{"compound": "ZnMo2O4 (zinc molybdenum oxide)", "space_group": "#227", "system": "transition: Néel", "method": "HSE06 fit to orders", "mean-field Néel temperature by the fit to orders in HSE06 [K]": 718, "Curie-Weiss temperature by the fit to orders in HSE06 [K]": -2126}